DFT results

| Crystal | Symmetry | Method | Curie temperature from exchange parameters fitted to energies of magnetic configurations [K] |
|---|---|---|---|
| La4NiMn3O12 | P-1 | r2SCAN+U fit to orders, Monte Carlo | 655 |
| CaCr2Se4 | Fd-3m | r2SCAN+rVV10 fit to orders, Monte Carlo | 224 |